Relaxed structures from a DFT study of Cl substituting for Ti at the coincidence interface of C54 TiSi2(001) with N-terminated TiN(111)

They can include metastable forms and reference structures, such as a clean host or a free molecule. Learned potentials proposed many of the starting structures, and made any amorphous part.

A periodic cell (ClN76Si80Ti96), relaxed in r2SCAN with the first 59 atoms held:
253
Lattice="11.873 4.1324 0 2.3153 12.3972 0 0.3063 0.0938 21.0042" pbc="T T T"
Ti 1.578 0.713 17.341
Ti 7.681 5.336 17.333
Ti 9.275 7.725 17.336
Ti 6.421 7.929 17.324
Ti 3.5 8.15 17.324
Ti 5.175 10.5 17.3
Ti 6.746 12.921 17.267
Ti 6.043 2.951 17.36
Ti 3.167 3.127 17.389
Ti 10.599 5.1 17.385
Ti 4.798 5.538 17.368
Ti 1.856 5.755 17.435
Ti 12.162 7.48 17.368
Ti 10.864 10.109 17.398
Ti 7.993 10.312 17.367
Ti 2.295 10.737 17.427
Ti 12.488 12.507 17.434
Ti 9.603 12.75 17.401
Ti 11.27 15.127 17.386
N 4.554 2.164 18.408
N 10.671 6.753 18.432
N 7.794 7.007 18.414
N 2.052 7.411 18.446
N 1.678 2.338 18.463
N 6.182 4.607 18.523
N 6.521 9.55 18.486
N 5.36 12.186 18.52
N 9.073 4.479 18.644
N 9.327 9.389 18.632
N 3.772 9.729 18.599
N 10.901 11.841 18.568
N 8.017 12.063 18.587
N 9.78 14.42 18.577
N 14.333 16.489 18.624
N 12.162 9.112 18.674
N 12.675 14.261 18.685
N 3.288 4.793 19.037
N 4.884 7.175 19.005
Ti 4.228 11.303 19.947
Si 6.691 12.444 19.869
Si 4.202 8.616 19.964
Ti 9.151 11.1 19.983
Si 9.044 5.598 20.117
Ti 6.818 7.095 20.14
Ti 11.35 15.359 20.13
Si 1.913 1.937 20.195
Ti 4.386 2.995 20.168
Si 6.701 4.378 20.225
Si 4.327 5.831 20.167
Ti 11.506 7.205 20.189
Si 9.211 8.439 20.199
Si 6.61 9.917 20.213
Si 9.079 14.273 20.209
Si 11.72 4.642 20.271
Ti 1.909 7.104 20.342
Si 11.635 9.757 20.302
Si 11.436 12.152 20.262
Si 13.279 13.705 20.264
Si 2.072 4.324 20.4
Ti 2.789 9.056 1.188
Ti 7.584 9.056 1.241
Si 7.551 11.813 1.214
Ti 5.236 13.247 1.171
Ti 9.971 4.936 1.271
Ti 5.224 4.983 1.294
Si 5.191 7.702 1.291
Si 9.97 10.431 1.337
Si 5.203 10.566 1.26
Si 2.752 11.759 1.256
Ti 9.933 13.194 1.265
Si 12.338 14.669 1.329
Si 5.268 2.247 1.396
Si 0.548 2.268 1.399
Si 7.545 3.542 1.362
Si 2.884 3.583 1.399
Si 2.92 6.314 1.358
Si 7.679 6.346 1.355
Si 9.938 7.648 1.369
Ti 12.392 9.082 1.457
Si 12.278 11.754 1.498
Ti 0.505 0.784 3.401
Si 2.893 2.208 3.449
Si 9.998 6.345 3.445
Si 2.802 7.704 3.413
Si 7.575 7.667 3.433
Ti 5.212 9.105 3.378
Si 2.877 10.476 3.397
Si 7.636 10.481 3.351
Si 5.151 11.854 3.353
Si 5.152 3.555 3.49
Si 9.89 3.552 3.467
Ti 7.575 4.945 3.503
Ti 2.846 4.97 3.512
Si 5.256 6.377 3.457
Si 12.296 7.657 3.531
Ti 9.989 9.065 3.476
Si 9.951 11.793 3.473
Ti 7.543 13.202 3.452
Ti 12.301 13.249 3.473
Si 9.928 14.616 3.481
Si 12.393 10.498 3.572
Si 11.093 5.352 5.427
Si 6.445 8.431 5.497
Si 1.806 8.592 5.499
Si 4.015 9.807 5.512
Si 8.769 9.793 5.538
Ti 6.429 11.208 5.46
Si 4.078 12.542 5.527
Si 3.939 1.503 5.613
Ti 1.613 2.845 5.638
Si 8.769 4.239 5.635
Si 1.596 5.516 5.64
Si 6.289 5.585 5.628
Ti 8.779 6.985 5.648
Ti 4.028 7.112 5.611
Si 11.259 8.58 5.617
Si 8.807 12.564 5.572
Si 11.098 13.893 5.628
Ti 13.493 15.246 5.594
Ti 6.34 2.887 5.712
Si 3.985 4.248 5.705
Ti 11.165 11.144 5.711
Si 10.884 6.838 7.086
Si 1.714 7.228 7.422
Si 6.341 9.81 7.502
Si 8.448 8.528 7.645
Ti 3.989 11.213 7.641
Si 11.199 4.17 7.733
Ti 6.345 7.071 7.698
Ti 8.713 11.114 7.681
Si 11.043 12.669 7.747
Si 4.658 2.878 7.827
Si 2.42 3.983 7.757
Si 3.832 6.032 7.818
Si 6.383 12.234 7.848
Si 8.836 13.761 7.821
Ti 11.088 15.254 7.822
Si 2.253 1.435 7.943
Si 6.562 4.441 7.895
Si 8.728 5.516 7.856
Si 4.305 8.646 7.859
Si 13.446 14.028 7.86
Si 11.4 10.435 8.345
Cl 11.582 7.298 8.997
Si 9.466 9.563 9.512
Si 8.056 7.006 9.553
Si 3.247 9.805 9.581
Si 7.318 10.921 9.822
Ti 1.821 5.76 9.896
Si 5.735 8.208 9.853
Si 3.934 12.366 9.931
Ti 12.575 12.58 9.919
Ti 6.108 2.9 10.021
Ti 3.156 2.966 10.022
Ti 10.531 5.223 10.035
Ti 4.951 5.509 10.001
Ti 9.685 12.639 9.995
Si 11.347 15.175 10.272
N 6.53 9.564 10.77
N 12.042 4.246 11.017
N 3.318 4.803 11.007
N 4.59 2.203 11.147
N 4.988 7.227 11.115
N 1.993 7.409 11.072
N 8.1 11.917 11.098
N 9.138 4.306 11.201
N 6.215 4.562 11.174
N 12.344 9.181 11.217
N 9.443 9.353 11.202
N 11.035 11.834 11.184
N 5.169 12.205 11.182
N 12.557 14.218 11.202
N 9.847 14.388 11.152
N 1.758 2.415 11.265
N 10.669 6.682 11.331
N 7.843 6.966 11.253
N 3.605 9.801 11.273
Ti 1.842 4.119 12.317
Ti 3.347 6.501 12.257
Ti 10.876 8.401 12.287
Ti 2.106 9.043 12.349
Ti 12.338 10.851 12.345
Ti 8.224 13.647 12.338
Ti 3.126 1.452 12.369
Ti 7.537 3.679 12.41
Ti 4.658 3.904 12.409
Ti 12.172 5.878 12.362
Ti 9.197 6.014 12.425
Ti 6.322 6.214 12.392
Ti 7.928 8.641 12.353
Ti 4.987 8.866 12.399
Ti 9.554 11.037 12.376
Ti 6.587 11.29 12.351
Ti 3.729 11.474 12.423
Ti 11.097 13.436 12.469
Ti 12.832 15.812 12.475
N 6.057 2.922 13.626
N 3.185 3.155 13.644
N 10.601 5.087 13.646
N 4.779 5.551 13.614
N 1.92 5.774 13.621
N 12.198 7.517 13.623
N 9.299 7.712 13.61
N 6.409 7.925 13.591
N 3.513 8.132 13.602
N 10.904 10.087 13.626
N 8.015 10.308 13.579
N 5.138 10.522 13.607
N 9.621 12.705 13.644
N 6.763 12.92 13.627
N 1.574 0.754 13.651
N 7.688 5.302 13.66
N 2.269 10.719 13.666
N 12.511 12.489 13.652
N 11.28 15.111 13.677
Ti 7.766 6.979 14.845
Ti 4.916 7.189 14.837
Ti 9.407 9.381 14.845
Ti 8.144 11.958 14.828
Ti 5.249 12.18 14.837
Ti 4.569 2.219 14.868
Ti 1.688 2.439 14.881
Ti 11.934 4.153 14.93
Ti 9.072 4.368 14.903
Ti 6.185 4.587 14.913
Ti 3.311 4.827 14.904
Ti 10.67 6.75 14.878
Ti 2.039 7.405 14.926
Ti 12.292 9.164 14.875
Ti 6.524 9.578 14.852
Ti 3.639 9.824 14.864
Ti 11.029 11.763 14.93
Ti 12.658 14.149 14.907
Ti 9.776 14.38 14.892
N 3.063 1.486 16.083
N 7.57 3.641 16.132
N 4.667 3.877 16.128
N 1.799 4.101 16.138
N 12.071 5.822 16.118
N 9.184 6.046 16.122
N 6.269 6.25 16.117
N 3.405 6.469 16.148
N 10.79 8.457 16.108
N 7.895 8.651 16.081
N 5.023 8.843 16.073
N 9.504 11.052 16.145
N 6.647 11.244 16.055
N 3.772 11.458 16.13
N 8.265 13.663 16.085
N 2.139 9.076 16.155
N 12.4 10.825 16.166
N 11.133 13.446 16.161
N 12.773 15.816 16.157

A periodic cell (ClN76Si80Ti96), relaxed in r2SCAN with the first 59 atoms held:
253
Lattice="11.873 4.1324 0 2.3153 12.3972 0 0.3063 0.0938 21.0042" pbc="T T T"
Ti 1.578 0.713 17.341
Ti 7.681 5.336 17.333
Ti 9.275 7.725 17.336
Ti 6.421 7.929 17.324
Ti 3.5 8.15 17.324
Ti 5.175 10.5 17.3
Ti 6.746 12.921 17.267
Ti 6.043 2.951 17.36
Ti 3.167 3.127 17.389
Ti 10.599 5.1 17.385
Ti 4.798 5.538 17.368
Ti 1.856 5.755 17.435
Ti 12.162 7.48 17.368
Ti 10.864 10.109 17.398
Ti 7.993 10.312 17.367
Ti 2.295 10.737 17.427
Ti 12.488 12.507 17.434
Ti 9.603 12.75 17.401
Ti 11.27 15.127 17.386
N 4.554 2.164 18.408
N 10.671 6.753 18.432
N 7.794 7.007 18.414
N 2.052 7.411 18.446
N 1.678 2.338 18.463
N 6.182 4.607 18.523
N 6.521 9.55 18.486
N 5.36 12.186 18.52
N 9.073 4.479 18.644
N 9.327 9.389 18.632
N 3.772 9.729 18.599
N 10.901 11.841 18.568
N 8.017 12.063 18.587
N 9.78 14.42 18.577
N 14.333 16.489 18.624
N 12.162 9.112 18.674
N 12.675 14.261 18.685
N 3.288 4.793 19.037
N 4.884 7.175 19.005
Ti 4.228 11.303 19.947
Si 6.691 12.444 19.869
Si 4.202 8.616 19.964
Ti 9.151 11.1 19.983
Si 9.044 5.598 20.117
Ti 6.818 7.095 20.14
Ti 11.35 15.359 20.13
Si 1.913 1.937 20.195
Ti 4.386 2.995 20.168
Si 6.701 4.378 20.225
Si 4.327 5.831 20.167
Ti 11.506 7.205 20.189
Si 9.211 8.439 20.199
Si 6.61 9.917 20.213
Si 9.079 14.273 20.209
Si 11.72 4.642 20.271
Ti 1.909 7.104 20.342
Si 11.635 9.757 20.302
Si 11.436 12.152 20.262
Si 13.279 13.705 20.264
Si 2.072 4.324 20.4
Ti 2.8 9.055 1.199
Si 7.565 11.799 1.219
Ti 5.244 13.232 1.17
Ti 9.987 4.931 1.286
Ti 5.235 4.979 1.292
Si 2.934 6.322 1.346
Si 5.204 7.697 1.308
Ti 7.592 9.045 1.252
Si 9.982 10.409 1.341
Si 5.216 10.558 1.27
Si 2.769 11.768 1.275
Ti 9.949 13.179 1.258
Si 12.356 14.668 1.33
Si 0.563 2.244 1.413
Si 5.278 2.204 1.369
Si 7.561 3.536 1.361
Si 2.894 3.566 1.38
Si 7.693 6.338 1.365
Si 9.945 7.63 1.387
Ti 12.404 9.071 1.446
Si 12.287 11.762 1.485
Si 2.931 2.191 3.43
Si 5.248 3.522 3.418
Si 2.86 7.68 3.44
Ti 5.26 9.096 3.396
Si 2.927 10.463 3.421
Si 7.675 10.465 3.36
Si 5.19 11.845 3.368
Ti 0.536 0.786 3.46
Si 9.959 3.545 3.485
Ti 7.628 4.927 3.513
Ti 2.895 4.951 3.46
Si 10.056 6.325 3.488
Si 5.294 6.366 3.476
Si 7.631 7.646 3.461
Si 12.339 7.649 3.534
Ti 10.039 9.04 3.497
Si 12.413 10.5 3.53
Si 10.009 11.769 3.473
Ti 7.605 13.184 3.455
Ti 12.369 13.232 3.476
Si 10.023 14.585 3.451
Si 4.146 4.171 5.532
Si 1.604 5.535 5.52
Si 6.479 8.387 5.514
Si 1.86 8.549 5.523
Si 8.815 9.777 5.535
Ti 6.481 11.193 5.478
Si 3.996 1.499 5.586
Ti 6.442 2.806 5.606
Ti 1.718 2.884 5.617
Si 8.861 4.225 5.635
Si 11.167 5.468 5.571
Si 4.066 9.763 5.553
Si 4.121 12.54 5.558
Si 8.882 12.51 5.582
Si 11.162 13.837 5.644
Ti 13.561 15.246 5.617
Si 6.342 5.531 5.654
Ti 4.038 7.013 5.676
Ti 8.86 6.952 5.692
Si 11.28 8.445 5.671
Ti 11.237 11.068 5.735
Si 3.16 5.093 7.472
Si 1.719 7.226 7.491
Si 6.387 9.763 7.508
Si 10.959 6.782 7.566
Si 8.474 8.523 7.617
Si 6.745 4.176 7.744
Ti 6.418 7.042 7.707
Ti 8.836 11.035 7.712
Ti 4.087 11.221 7.685
Si 2.411 1.47 7.803
Si 4.707 2.757 7.753
Si 11.325 4.167 7.752
Si 11.133 12.575 7.785
Si 8.934 13.751 7.773
Ti 11.226 15.22 7.822
Si 8.716 5.495 7.889
Si 4.344 8.583 7.868
Si 6.506 12.141 7.916
Si 13.501 14.006 7.878
Si 1.368 3.71 7.974
Si 11.47 10.167 8.309
Cl 4.686 5.773 8.965
Si 9.62 9.304 9.533
Si 8.106 7.032 9.565
Si 3.29 9.746 9.584
Si 7.426 10.869 9.828
Ti 1.839 5.776 9.883
Si 5.785 8.184 9.949
Ti 12.577 12.556 9.913
Ti 6.104 3.03 10.039
Ti 3.095 3.143 9.992
Ti 10.46 5.1 9.96
Ti 12.003 7.603 10.046
Si 3.891 12.276 9.95
Ti 9.687 12.642 9.992
Si 11.337 15.133 10.279
N 6.553 9.589 10.799
N 12.012 4.2 11.031
N 4.551 2.266 11.085
N 1.631 2.482 11.129
N 3.207 4.809 11.12
N 2.002 7.41 11.102
N 8.098 11.933 11.097
N 9.818 14.408 11.123
N 9.106 4.279 11.214
N 6.209 4.555 11.231
N 10.645 6.716 11.171
N 5.002 7.329 11.239
N 12.287 9.17 11.176
N 11.02 11.831 11.173
N 5.132 12.222 11.193
N 12.546 14.195 11.222
N 7.83 6.982 11.251
N 9.389 9.385 11.25
N 3.601 9.81 11.287
Ti 3.375 6.5 12.244
Ti 3.064 1.521 12.292
Ti 4.629 3.947 12.346
Ti 6.284 6.195 12.314
Ti 12.325 10.831 12.321
Ti 6.562 11.334 12.335
Ti 8.178 13.682 12.298
Ti 7.565 3.66 12.447
Ti 1.777 4.106 12.448
Ti 12.108 5.849 12.375
Ti 9.222 6.017 12.366
Ti 10.788 8.415 12.374
Ti 7.912 8.658 12.376
Ti 4.972 8.911 12.445
Ti 2.099 9.047 12.354
Ti 9.532 11.044 12.384
Ti 3.707 11.492 12.447
Ti 11.079 13.436 12.481
Ti 12.832 15.809 12.461
N 1.56 0.773 13.645
N 6.039 2.931 13.611
N 3.167 3.158 13.621
N 10.584 5.097 13.637
N 7.681 5.323 13.63
N 4.778 5.563 13.6
N 1.903 5.784 13.616
N 12.163 7.509 13.646
N 9.276 7.708 13.622
N 6.404 7.934 13.607
N 3.504 8.139 13.608
N 10.887 10.103 13.649
N 7.993 10.328 13.583
N 5.134 10.558 13.627
N 12.494 12.482 13.65
N 9.596 12.719 13.633
N 6.728 12.952 13.59
N 2.254 10.716 13.673
N 11.273 15.106 13.686
Ti 4.549 2.228 14.842
Ti 4.911 7.195 14.837
Ti 8.137 11.975 14.827
Ti 5.238 12.199 14.832
Ti 1.669 2.439 14.885
Ti 11.919 4.149 14.932
Ti 9.062 4.37 14.886
Ti 6.17 4.591 14.902
Ti 3.305 4.829 14.885
Ti 10.672 6.764 14.87
Ti 7.76 6.978 14.853
Ti 2.03 7.4 14.915
Ti 12.279 9.172 14.896
Ti 9.383 9.395 14.869
Ti 6.518 9.603 14.869
Ti 3.633 9.829 14.876
Ti 11.015 11.77 14.943
Ti 12.636 14.162 14.906
Ti 9.755 14.38 14.895
N 3.056 1.495 16.083
N 7.565 3.648 16.123
N 4.661 3.881 16.125
N 1.795 4.103 16.136
N 12.063 5.82 16.12
N 9.183 6.043 16.122
N 6.266 6.249 16.113
N 3.399 6.468 16.146
N 10.78 8.458 16.116
N 7.887 8.651 16.084
N 5.02 8.844 16.076
N 9.494 11.06 16.147
N 6.64 11.26 16.055
N 3.767 11.465 16.132
N 8.25 13.672 16.081
N 2.13 9.076 16.152
N 12.394 10.831 16.17
N 11.125 13.449 16.16
N 12.768 15.818 16.162

A periodic cell (N76Si80Ti97), relaxed in r2SCAN with the first 59 atoms held:
253
Lattice="11.873 4.1324 0 2.3153 12.3972 0 0.3063 0.0938 21.0042" pbc="T T T"
Ti 1.578 0.713 17.341
Ti 7.681 5.336 17.333
Ti 9.275 7.725 17.336
Ti 6.421 7.929 17.324
Ti 3.5 8.15 17.324
Ti 5.175 10.5 17.3
Ti 6.746 12.921 17.267
Ti 6.043 2.951 17.36
Ti 3.167 3.127 17.389
Ti 10.599 5.1 17.385
Ti 4.798 5.538 17.368
Ti 1.856 5.755 17.435
Ti 12.162 7.48 17.368
Ti 10.864 10.109 17.398
Ti 7.993 10.312 17.367
Ti 2.295 10.737 17.427
Ti 12.488 12.507 17.434
Ti 9.603 12.75 17.401
Ti 11.27 15.127 17.386
N 4.554 2.164 18.408
N 10.671 6.753 18.432
N 7.794 7.007 18.414
N 2.052 7.411 18.446
N 1.678 2.338 18.463
N 6.182 4.607 18.523
N 6.521 9.55 18.486
N 5.36 12.186 18.52
N 9.073 4.479 18.644
N 9.327 9.389 18.632
N 3.772 9.729 18.599
N 10.901 11.841 18.568
N 8.017 12.063 18.587
N 9.78 14.42 18.577
N 14.333 16.489 18.624
N 12.162 9.112 18.674
N 12.675 14.261 18.685
N 3.288 4.793 19.037
N 4.884 7.175 19.005
Ti 4.228 11.303 19.947
Si 6.691 12.444 19.869
Si 4.202 8.616 19.964
Ti 9.151 11.1 19.983
Si 9.044 5.598 20.117
Ti 6.818 7.095 20.14
Ti 11.35 15.359 20.13
Si 1.913 1.937 20.195
Ti 4.386 2.995 20.168
Si 6.701 4.378 20.225
Si 4.327 5.831 20.167
Ti 11.506 7.205 20.189
Si 9.211 8.439 20.199
Si 6.61 9.917 20.213
Si 9.079 14.273 20.209
Si 11.72 4.642 20.271
Ti 1.909 7.104 20.342
Si 11.635 9.757 20.302
Si 11.436 12.152 20.262
Si 13.279 13.705 20.264
Si 2.072 4.324 20.4
Ti 2.789 9.046 1.198
Ti 7.586 9.045 1.248
Si 7.555 11.802 1.219
Ti 5.237 13.232 1.175
Ti 9.975 4.927 1.288
Ti 5.225 4.968 1.301
Si 5.191 7.69 1.299
Si 5.205 10.554 1.269
Si 2.752 11.759 1.276
Ti 9.933 13.179 1.273
Si 12.341 14.651 1.348
Si 0.553 2.244 1.415
Si 5.273 2.232 1.402
Si 7.548 3.525 1.372
Si 2.882 3.567 1.399
Si 2.924 6.31 1.364
Si 7.684 6.338 1.364
Si 9.942 7.636 1.388
Si 9.977 10.416 1.35
Ti 12.393 9.072 1.461
Si 12.275 11.747 1.515
Si 2.804 7.682 3.443
Ti 5.223 9.089 3.395
Si 2.886 10.455 3.418
Si 7.645 10.469 3.355
Si 5.154 11.838 3.368
Ti 0.506 0.778 3.456
Si 2.912 2.18 3.454
Si 5.171 3.54 3.511
Si 9.919 3.543 3.492
Ti 2.86 4.943 3.513
Ti 7.604 4.929 3.512
Si 10.03 6.326 3.482
Si 5.28 6.36 3.455
Si 12.342 7.642 3.536
Si 7.609 7.655 3.454
Ti 10.019 9.042 3.507
Si 9.973 11.773 3.489
Ti 7.569 13.182 3.464
Ti 12.332 13.222 3.52
Si 9.964 14.592 3.499
Si 12.414 10.475 3.591
Si 6.462 8.4 5.514
Si 4.013 9.755 5.539
Si 8.76 9.787 5.52
Ti 6.431 11.176 5.473
Si 3.957 1.443 5.613
Ti 1.645 2.82 5.648
Si 8.81 4.232 5.647
Si 11.114 5.435 5.558
Si 6.328 5.567 5.631
Ti 4.066 7.054 5.611
Si 1.819 8.5 5.604
Si 4.082 12.52 5.552
Si 8.819 12.534 5.6
Ti 13.514 15.226 5.614
Ti 6.372 2.86 5.703
Si 4.039 4.301 5.691
Si 1.666 5.519 5.666
Ti 8.827 6.967 5.664
Si 11.253 8.439 5.66
Si 11.1 13.846 5.684
Ti 11.183 11.064 5.761
Si 11.025 6.813 7.505
Si 6.324 9.786 7.531
Si 8.398 8.538 7.574
Si 13.18 11.362 7.626
Si 4.565 2.883 7.749
Si 11.25 4.15 7.729
Ti 6.366 7.032 7.705
Ti 8.771 11.045 7.713
Ti 4.019 11.186 7.657
Si 3.619 6.02 7.825
Si 11.013 12.54 7.83
Si 8.81 13.766 7.819
Ti 11.101 15.251 7.829
Si 2.267 1.447 7.941
Si 1.973 3.994 7.852
Si 6.562 4.42 7.888
Si 8.702 5.52 7.859
Si 4.296 8.566 7.855
Si 6.425 12.188 7.861
Si 13.432 14.023 7.894
Si 11.368 9.639 8.044
Si 9.551 9.31 9.512
Si 8.128 7.061 9.55
Si 3.273 9.755 9.569
Ti 1.885 5.789 9.837
Si 5.768 8.201 9.848
Si 7.396 10.867 9.824
Ti 10.481 5.131 9.937
Ti 12.109 7.599 9.911
Si 3.9 12.305 9.925
Ti 6.084 2.921 10.001
Ti 3.165 3.054 9.967
Ti 4.951 5.546 9.979
Ti 12.534 12.607 9.964
Ti 9.659 12.656 9.999
Si 11.314 15.162 10.273
N 6.542 9.563 10.773
N 12.021 4.211 11.011
N 3.332 4.843 11.008
N 4.574 2.216 11.118
N 1.662 2.486 11.136
N 10.707 6.758 11.107
N 4.998 7.239 11.117
N 1.987 7.432 11.095
N 12.318 9.161 11.126
N 8.091 11.914 11.099
N 9.116 4.301 11.2
N 6.213 4.581 11.158
N 7.846 6.987 11.243
N 9.417 9.38 11.232
N 11.022 11.823 11.156
N 5.139 12.213 11.173
N 12.543 14.22 11.209
N 9.828 14.401 11.151
N 3.597 9.795 11.268
Ti 3.068 1.506 12.304
Ti 12.135 5.863 12.343
Ti 9.256 6.038 12.335
Ti 3.355 6.517 12.265
Ti 10.834 8.412 12.321
Ti 12.335 10.816 12.303
Ti 6.561 11.322 12.331
Ti 8.196 13.659 12.321
Ti 7.526 3.69 12.403
Ti 4.657 3.921 12.39
Ti 1.868 4.144 12.354
Ti 6.339 6.223 12.383
Ti 7.928 8.656 12.363
Ti 4.983 8.87 12.398
Ti 2.1 9.048 12.362
Ti 9.546 11.044 12.375
Ti 3.714 11.478 12.422
Ti 11.089 13.431 12.482
Ti 12.828 15.811 12.454
N 1.566 0.768 13.63
N 6.05 2.933 13.614
N 3.172 3.158 13.625
N 10.599 5.109 13.613
N 7.71 5.318 13.63
N 4.783 5.558 13.609
N 1.908 5.783 13.614
N 12.197 7.519 13.608
N 9.301 7.715 13.601
N 6.408 7.93 13.591
N 3.51 8.137 13.604
N 10.898 10.097 13.635
N 8.001 10.322 13.576
N 5.13 10.533 13.601
N 12.498 12.483 13.646
N 9.603 12.715 13.637
N 6.733 12.94 13.594
N 2.257 10.723 13.664
N 11.273 15.116 13.67
Ti 4.556 2.226 14.841
Ti 7.768 6.982 14.84
Ti 4.915 7.192 14.837
Ti 6.515 9.587 14.849
Ti 8.14 11.963 14.828
Ti 5.238 12.191 14.828
Ti 1.672 2.441 14.874
Ti 11.926 4.16 14.915
Ti 9.075 4.38 14.879
Ti 6.175 4.591 14.915
Ti 3.304 4.828 14.891
Ti 10.669 6.764 14.869
Ti 2.027 7.403 14.913
Ti 12.284 9.167 14.879
Ti 9.397 9.39 14.856
Ti 3.632 9.825 14.864
Ti 11.016 11.773 14.934
Ti 12.652 14.162 14.915
Ti 9.766 14.387 14.886
N 6.64 11.252 16.049
N 3.058 1.49 16.076
N 7.572 3.649 16.122
N 4.664 3.88 16.125
N 1.797 4.103 16.133
N 12.067 5.824 16.113
N 9.184 6.048 16.118
N 6.271 6.253 16.112
N 3.401 6.469 16.146
N 10.786 8.458 16.109
N 7.89 8.653 16.079
N 5.021 8.845 16.073
N 9.497 11.057 16.145
N 3.768 11.462 16.126
N 8.256 13.671 16.079
N 2.134 9.075 16.152
N 12.395 10.828 16.166
N 11.128 13.45 16.157
N 12.77 15.822 16.155
